Calculated properties

formula; symmetry; system; method; remark; substitution energy [eV]
ZnBeS2; P3m1; As incorporated on the S sublattice (next to 3 Be and 1 Zn), under -3% of biaxial strain in the (0001) plane, 1 in 18; PET-OMat-S (machine-learned potential); -; 2.53
β-Si3N4; P63/m; O incorporated on the N sublattice (site 2 of 2), 1 in 16; DFT (PBEsol); doubtful: it includes the strain energy of another functional's geometry; 1.11